Calculations on CrNbRuSe6 [P-1] with r²SCAN+rVV10 yield a ΔH_f of -0.71 eV/atom.

With r2SCAN, we obtain for Cu10ZnAl7Ti2Se20 [I-4] a ΔH_f of -0.74 eV/atom.

Calculations on Cu2NbO4F [P2_1/c] with r²SCAN+U+rVV10 yield a ΔH_f of -1.96 eV/atom.

With r²SCAN+U, we obtain for Co2GaF7 [P21212] a ΔH_f of -2.57 eV/atom.

Calculations on CuMn2O3 [C2/m] with r²SCAN+U yield a ΔH_f of -1.64 eV/atom.

With r2SCAN, we obtain for PdGa2O5 [R-3m] a ΔH_f of -1.35 eV/atom.

Calculations on Ti3Mo2N5 [R-3m] with r2SCAN yield a ΔH_f of -1.24 eV/atom.

With r2SCAN, we obtain for VSi19CN29H10 [P1] a ΔH_f of -1.00 eV/atom.

Calculations on ScMg2Si2 [Cmmm] with r2SCAN yield a ΔH_f of -0.38 eV/atom.

Calculations on RaRhCuH6 [P2_1/c] with r²SCAN+rVV10 yield a ΔH_f of -0.37 eV/atom.

Calculations on ScAlO3 [P63/mmc] with r²SCAN+U yield a ΔH_f of -3.65 eV/atom.

With r²SCAN+U, we obtain for NiGeIrO6 [P312] a ΔH_f of -1.23 eV/atom.

Calculations on HfV2O5 [P2_1/c] with r²SCAN+U+rVV10 yield a ΔH_f of -3.01 eV/atom.

Calculations on Sc2GaN3 [P-3m1] with r2SCAN yield a ΔH_f of -1.49 eV/atom.

With r2SCAN, we obtain for Y3VC2N2 [P6_3/mmc] a ΔH_f of -1.24 eV/atom.

With r²SCAN+rVV10, we obtain for AgBiO3 [R-3] a ΔH_f of -0.71 eV/atom.